Calculated properties

## monoclinic NiPdPt2Si4 (space group Pm, No. 6), copper dopant on a nickel site, sublattice concentration 1/4
RPBE results
remark: doubtful: it includes the strain energy of another functional's geometry
energy of substitution: 1.2 eV

## alpha-silicon nitride (space group P31c, No. 159), carbon dopant on a nitrogen site (site 4 of 4), sublattice concentration 1/16
revPBE results
remark: doubtful: it includes the strain energy of another functional's geometry
energy of substitution: 3.6 eV

## trigonal PtSSe (space group P3m1, No. 156), bismuth dopant on a platinum site (next to 6 Se), sublattice concentration 1/8
DFT-LDA results
remark: doubtful: it includes the strain energy of another functional's geometry
energy of substitution: 1.1 eV

## CoP3 (space group Im-3), Cu substituting for Co, 1 in 8
GGA-PBE results
energy of substitution: 2.8 eV

## Si (space group R-3m), P substituting for Si, under -2.4% of biaxial strain in the (111) plane, 1 in 32
GGA-PBE results
energy of substitution: 0.0 eV

## InGaN2 (space group P3m1), Zn substituting for In, 1 in 9
LAK results
remark: doubtful: it includes the strain energy of another functional's geometry
energy of substitution: 1.2 eV

## TiNbAlC (space group P-6m2), Cd substituting for Al (next to 6 Al and 6 Nb), 1 in 8
r²SCAN results
energy of substitution: 1.2 eV

## trigonal PtHfSe4 (space group P-3m1, No. 164), tin dopant on a platinum site, sublattice concentration 1/4
r2SCAN+rVV10 results
remark: doubtful: it includes the strain energy of another functional's geometry
energy of substitution: -0.1 eV

## La2O2Se (space group P-3m1), S substituting for Se, 1 in 6
WC results
remark: doubtful: it includes the strain energy of another functional's geometry
energy of substitution: -0.5 eV

## GeSiC2 (space group P-4m2), Sb substituting for Ge, 1 in 8
DFT-LDA results
remark: doubtful: it includes the strain energy of another functional's geometry
energy of substitution: 3.0 eV

## alpha-Al2O3 (space group R-3c), N substituting for O, 1 in 24
SevenNet-0+D3(BJ) (machine-learned potential) results
energy of substitution: 5.4 eV

## ordered Al0.5Ga0.5Cl3, lead dopant on a gallium site in a sheet, sublattice concentration 1/4
PBE+D3 results
remark: doubtful: it includes the strain energy of another functional's geometry
energy of substitution: 1.6 eV

## monoclinic BiSb3Se3Te3 (space group Cm, No. 8), arsenic dopant on a selenium site (next to 6 Sb), sublattice concentration 1/9
SevenNet-l3i5+D3(BJ) (machine-learned potential) results
energy of substitution: 0.7 eV

## cubic Bi2Pt3S2 (space group I213, No. 199), bromine dopant on a sulfur site, sublattice concentration 1/8
GGA-PBE results
energy of substitution: 0.9 eV

## InAlPAs (space group P3m1), Ge substituting for P, 1 in 9
SevenNet-0 (machine-learned potential) results
energy of substitution: 1.0 eV

## tetragonal Cu2BaAs2 (space group I4/mmm, No. 139), nickel dopant on a copper site, sublattice concentration 1/10
PET-OMat-S (machine-learned potential) results
energy of substitution: -0.3 eV